compound & space group & system & functional & result \\
\hline
dicalcium silicide & P6$_{3}$/mmc & - & DFT-r2SCAN & density of states N(E) averaged over approximately E$_{F}$ ± 0.2 eV 0.066 states/eV per atom \\
L10 PtZn & P4/mmm & - & DFT-r2SCAN & density of states N(E) averaged over approximately E$_{F}$ ± 0.2 eV 0.213 states/eV per atom; average v$_{F}$ 11.69 10⁵ m/s \\
lead germanide (PbGe) & I$\bar{4}$m2 & - & DFT-PBEsol & density of states N(E) averaged over approximately E$_{F}$ ± 0.2 eV 0.494 states/eV per atom; average v$_{F}$ 11.90 10⁵ m/s \\
intermetallic La$_{2}$PtAu & Amm2 & +3.6% shear strain between [010] and [100] & AM05 & density of states N(E) averaged over approximately E$_{F}$ ± 0.2 eV 0.806 states/eV per atom; energy difference ΔE with respect to the unstrained lattice 4.238 meV/atom; shear stress 1.489 GPa \\